| formula | symmetry | theory | result |
|---|---|---|---|
| LaPd2Ga2 | P4/nmm | DFT (r2SCAN) | electrons per atom (filled shells, La 5d) 2.0; band centre from the Fermi level (filled shells, La 5d) -2.45 eV; electrons per atom (filled shells, La 4f) 0.2; band centre from the Fermi level (filled shells, La 4f) -1.85 eV; electrons per atom (filled shells, Pd 4d) 9.2; band centre from the Fermi level (filled shells, Pd 4d) -3.45 eV |
| ErNa₃O₈V₂ | P2₁/c | DFT (r2SCAN) | electrons per atom (filled shells, Er 5d) 1.2; band centre from the valence band top (filled shells, Er 5d) -2.48 eV; electrons per atom (filled shells, V 3d) 3.0; band centre from the valence band top (filled shells, V 3d) -2.78 eV; electrons per atom (filled shells, O 2p) 4.9; band centre from the valence band top (filled shells, O 2p) -1.67 eV |
| AcCsF₆Zn | Imma | DFT (r2SCAN) | electrons per atom (filled shells, Ac 5f) 0.4; band centre from the valence band top (filled shells, Ac 5f) -2.73 eV; electrons per atom (filled shells, F 2p) 5.7; band centre from the valence band top (filled shells, F 2p) -2.43 eV |
| La6Sc2Mg | C2/m | DFT (r2SCAN) | electrons per atom (filled shells, La 5d) 2.6; band centre from the Fermi level (filled shells, La 5d) -0.92 eV; electrons per atom (filled shells, La 4f) 0.1; band centre from the Fermi level (filled shells, La 4f) -0.57 eV; electrons per atom (filled shells, Sc 3d) 1.6; band centre from the Fermi level (filled shells, Sc 3d) -0.72 eV |
| ClH₃O₃Zn₂ | Pnma | DFT (r2SCAN) | electrons per atom (filled shells, Zn 3d) 10; band centre from the valence band top (filled shells, Zn 3d) -4.36 eV; electrons per atom (filled shells, O 2p) 5.2; band centre from the valence band top (filled shells, O 2p) -3.54 eV; electrons per atom (filled shells, H 1s) 0.3; band centre from the valence band top (filled shells, H 1s) -6.13 eV |
| Fe3Rh12Ga | P4/mmm | DFT (r2SCAN) | electrons per atom (filled shells, Ga 4p) 2.2; band centre from the Fermi level (filled shells, Ga 4p) -3.99 eV |
| LaYAl | P-6m2 | DFT (r2SCAN) | electrons per atom (filled shells, La 5d) 2.3; band centre from the Fermi level (filled shells, La 5d) -1.35 eV; electrons per atom (filled shells, La 4f) 0.1; band centre from the Fermi level (filled shells, La 4f) -0.67 eV; electrons per atom (filled shells, Y 4d) 1.9; band centre from the Fermi level (filled shells, Y 4d) -1.26 eV |
| InSbO4 | Cmmm | DFT (r2SCAN) | electrons per atom (filled shells, Sb 5p) 1.1; band centre from the valence band top (filled shells, Sb 5p) -4.63 eV; electrons per atom (filled shells, O 2p) 5.0; band centre from the valence band top (filled shells, O 2p) -2.42 eV |
| Ga₄MgS₇ | Pmn2₁ | DFT (r2SCAN) | electrons per atom (filled shells, Ga 4s) 1.0; band centre from the valence band top (filled shells, Ga 4s) -7.28 eV; electrons per atom (filled shells, Ga 4p) 1.7; electrons per atom (filled shells, S 3p) 4.7; band centre from the valence band top (filled shells, S 3p) -2.08 eV |
| AsNbZr | Pnma | DFT (r2SCAN) | electrons per atom (filled shells, Zr 4d) 3.1; band centre from the Fermi level (filled shells, Zr 4d) -2.50 eV; electrons per atom (filled shells, Nb 4d) 4.4; band centre from the Fermi level (filled shells, Nb 4d) -2.49 eV; electrons per atom (filled shells, As 4s) 1.4; band centre from the Fermi level (filled shells, As 4s) -12.40 eV |
| La₂P₃Rh₄Sn | P4̄m2 | DFT (r2SCAN) | electrons per atom (filled shells, Sn 5s) 1.3; band centre from the Fermi level (filled shells, Sn 5s) -7.87 eV; electrons per atom (filled shells, Sn 5p) 2.4; band centre from the Fermi level (filled shells, Sn 5p) -3.85 eV; electrons per atom (filled shells, P 3p) 3.5; band centre from the Fermi level (filled shells, P 3p) -4.47 eV |
| MgRh₂Zn | Fm3̄m | DFT (r2SCAN) | electrons per atom (filled shells, Rh 4d) 8.8; band centre from the Fermi level (filled shells, Rh 4d) -1.80 eV; electrons per atom (filled shells, Zn 3d) 10; band centre from the Fermi level (filled shells, Zn 3d) -6.56 eV |
| Ca₄Cd₃In | I4/mmm | DFT (r2SCAN) | electrons per atom (filled shells, Cd 4d) 10; band centre from the Fermi level (filled shells, Cd 4d) -8.92 eV; electrons per atom (filled shells, In 5s) 1.7; band centre from the Fermi level (filled shells, In 5s) -5.20 eV; electrons per atom (filled shells, In 5p) 3.6; band centre from the Fermi level (filled shells, In 5p) -1.28 eV |
| CaCrH₅ | Pnma | DFT (r2SCAN) | electrons per atom (filled shells, Cr 3d) 5.0; band centre from the valence band top (filled shells, Cr 3d) -3.11 eV; electrons per atom (filled shells, H 1s) 1.4; band centre from the valence band top (filled shells, H 1s) -4.86 eV |
| Y2Pt3AuSi4 | P-4m2 | DFT (r2SCAN) | electrons per atom (filled shells, Si 3p) 2.9; band centre from the Fermi level (filled shells, Si 3p) -4.26 eV |
| AlPd₄Sc₅ | P4/mmm | DFT (r2SCAN) | electrons per atom (filled shells, Sc 3d) 1.8; band centre from the Fermi level (filled shells, Sc 3d) -2.29 eV; electrons per atom (filled shells, Pd 4d) 9.3; band centre from the Fermi level (filled shells, Pd 4d) -3.68 eV; electrons per atom (filled shells, Al 3p) 2.5; band centre from the Fermi level (filled shells, Al 3p) -2.43 eV |
| InNi₂Sn | Pmmn | DFT (r2SCAN) | electrons per atom (filled shells, Ni 3d) 8.9; band centre from the Fermi level (filled shells, Ni 3d) -1.81 eV; electrons per atom (filled shells, In 5s) 1.3; band centre from the Fermi level (filled shells, In 5s) -5.38 eV; electrons per atom (filled shells, In 5p) 2.1; band centre from the Fermi level (filled shells, In 5p) -3.22 eV |
| AgBr₄KZn | P2₁/m | r2SCAN+rVV10 | electrons per atom (filled shells, K 3p) 6.0; band centre from the valence band top (filled shells, K 3p) -12.74 eV; electrons per atom (filled shells, Ag 4d) 9.9; band centre from the valence band top (filled shells, Ag 4d) -1.88 eV; electrons per atom (filled shells, Zn 3d) 10; band centre from the valence band top (filled shells, Zn 3d) -5.97 eV |
| GdGeZn | P6₃/mmc | DFT (r2SCAN) | electrons per atom (filled shells, Gd 5d) 2.4; band centre from the Fermi level (filled shells, Gd 5d) -2.55 eV; electrons per atom (filled shells, Gd 4f) 7.0; band centre from the Fermi level (filled shells, Gd 4f) -5.61 eV; electrons per atom (filled shells, Zn 3d) 9.9; band centre from the Fermi level (filled shells, Zn 3d) -7.78 eV |
| AlPd₅Sn | P4/mmm | DFT (r2SCAN) | electrons per atom (filled shells, Sn 5p) 2.4; band centre from the Fermi level (filled shells, Sn 5p) -4.04 eV |
| Ga₅Sr₂Zn | Cmcm | DFT (r2SCAN) | electrons per atom (filled shells, Zn 3d) 10; band centre from the Fermi level (filled shells, Zn 3d) -7.41 eV; electrons per atom (filled shells, Ga 4s) 1.2; band centre from the Fermi level (filled shells, Ga 4s) -6.22 eV; electrons per atom (filled shells, Ga 4p) 2.4; band centre from the Fermi level (filled shells, Ga 4p) -2.72 eV |
| X2-lutetium oxyorthosilicate | C2/c | DFT (r2SCAN) | electrons per atom (filled shells, Lu 5d) 1.2; band centre from the valence band top (filled shells, Lu 5d) -2.80 eV; electrons per atom (filled shells, Lu 4f) 14; band centre from the valence band top (filled shells, Lu 4f) -1.65 eV; electrons per atom (filled shells, Si 3p) 0.9; band centre from the valence band top (filled shells, Si 3p) -4.22 eV |
| Ag₃Pd₃Te₈ | R3̄m | r2SCAN+rVV10 | electrons per atom (filled shells, Ag 4d) 9.8; band centre from the Fermi level (filled shells, Ag 4d) -4.84 eV; electrons per atom (filled shells, Pd 4d) 9.1; band centre from the Fermi level (filled shells, Pd 4d) -3.92 eV; electrons per atom (filled shells, Te 5s) 1.9; band centre from the Fermi level (filled shells, Te 5s) -11.68 eV |
| Rb3YAc2S6 | C2/m | r2SCAN+rVV10 | electrons per atom (filled shells, S 3p) 4.9; band centre from the valence band top (filled shells, S 3p) -0.95 eV |
| FeNi₄Pt | Cmmm | DFT (r2SCAN) | electrons per atom (filled shells, Fe 3d) 6.5; band centre from the Fermi level (filled shells, Fe 3d) -3.81 eV; electrons per atom (filled shells, Ni 3d) 8.8; band centre from the Fermi level (filled shells, Ni 3d) -2.28 eV; electrons per atom (filled shells, Pt 5d) 9.0; band centre from the Fermi level (filled shells, Pt 5d) -4.28 eV |
| Au₅GeSn | P4/mmm | DFT (r2SCAN) | electrons per atom (filled shells, Ge 4s) 1.7; band centre from the Fermi level (filled shells, Ge 4s) -8.86 eV; electrons per atom (filled shells, Ge 4p) 3.0; band centre from the Fermi level (filled shells, Ge 4p) -4.41 eV |
| Li₄Se₄Sn | Pnma | DFT (r2SCAN) | electrons per atom (filled shells, Sn 5s) 1.2; band centre from the valence band top (filled shells, Sn 5s) -7.50 eV; electrons per atom (filled shells, Sn 5p) 2.1; electrons per atom (filled shells, Se 4p) 5.0; band centre from the valence band top (filled shells, Se 4p) -1.48 eV |
| Hf₅Mn₄Pd | P4/mmm | DFT (r2SCAN) | electrons per atom (filled shells, Hf 5d) 3.1; band centre from the Fermi level (filled shells, Hf 5d) -2.19 eV; electrons per atom (filled shells, Mn 3d) 5.8; band centre from the Fermi level (filled shells, Mn 3d) -1.92 eV; electrons per atom (filled shells, Pd 4d) 9.2; band centre from the Fermi level (filled shells, Pd 4d) -4.18 eV |
| AuCl₂CsI₂ | P2₁/c | r2SCAN+rVV10 | electrons per atom (filled shells, Cl 3p) 5.5; band centre from the valence band top (filled shells, Cl 3p) -2.09 eV |
| La₂Sc₃Si₄ | Pnma | DFT (r2SCAN) | electrons per atom (filled shells, La 5d) 2.3; band centre from the Fermi level (filled shells, La 5d) -2.28 eV; electrons per atom (filled shells, La 4f) 0.1; band centre from the Fermi level (filled shells, La 4f) -1.66 eV; electrons per atom (filled shells, Sc 3d) 1.8; band centre from the Fermi level (filled shells, Sc 3d) -1.74 eV |
| AlCu₂Y₄Zn | R3̄m | DFT (r2SCAN) | electrons per atom (filled shells, Y 4d) 2.2; band centre from the Fermi level (filled shells, Y 4d) -1.90 eV; electrons per atom (filled shells, Cu 3d) 9.7; band centre from the Fermi level (filled shells, Cu 3d) -2.97 eV; electrons per atom (filled shells, Zn 3d) 9.9; band centre from the Fermi level (filled shells, Zn 3d) -7.26 eV |
| Ba₁₁Bi₁₄Cd₈ | C2/m | r2SCAN+rVV10 | electrons per atom (filled shells, Ba 5p) 6.0; band centre from the Fermi level (filled shells, Ba 5p) -14.09 eV; electrons per atom (filled shells, Cd 4d) 10; band centre from the Fermi level (filled shells, Cd 4d) -9.12 eV; electrons per atom (filled shells, Bi 6s) 1.9; band centre from the Fermi level (filled shells, Bi 6s) -10.62 eV |